First-principles data

| compound | case | functional | remark | result |
|---|---|---|---|---|
| the reaction Al(N(CH3)2)3Cl* → Al(N(CH3)2)3* + Cl* on Al-terminated Al3Ti(110) | - | RPBE//rev-vdW-DF2 | - | activation energy from the adsorbed reactant 0.59 eV |
| m-HfO2(-111) fluorinated to 18.3 F per nm² | reaction Hf(C2H5)* + 3 F* → Hf vacancy + HfF3(C2H5)(g) at a top Hf atom (originally bonded to already come out onto the surface, 6.3 Å from its site, and has 6 F), after surface restructuring, in a cell of 1.31 nm² | HSE06-D3(BJ)//r2SCAN+rVV10 | not checked against measurements; the surface has many rebuilt forms, and lower ones may exist; the surface is metastable, as it has a lower form | energy to desorb the etch product 2.63 eV |
| decomposition of adsorbed CH3C(O)2CC(CH)O to adsorbed CH3C(O)O and adsorbed CHC(C)O on the Ru(10-15) surface | - | optB88-vdW//rev-vdW-DF2 | the same calculation in rev-vdW-DF2 missed its lab check | activation energy from the adsorbed reactant 0.70 eV |
| amorphous SiO2 with 4.1 OH per nm² | reaction O-H* + Mo(C6H6)2 → O-Mo(C6H6)(C6H6·H)* at a full inhibitor layer of bis(dimethylamino)dimethylsilane (bound by SiMe2(NMe2)2 + H* → SiC4H12N* + C2H7N; 2.1 per nm²), less one molecule per cell,, 1.45 nm² cell, gas at 10 Pa | transition-state theory on r2SCAN+rVV10 | not checked against measurements; a spectator ligand has slipped on or left its metal; one patch of a glass that a learned potential made; the reference layer relaxed to a lower form; the slab has a lower form; with estimated vibrations | Arrhenius activation energy of the surface reaction starting from the adsorbed state at 250 °C 1.90 eV; log10 of the pre-exponential factor for the reaction from the adsorbed state in s⁻¹ at 250 °C 12.0; log10(k/s⁻¹) from the adsorbed state at 250 °C -6.3; log10 of the back-reaction rate constant in s⁻¹ at 250 °C -1.2 |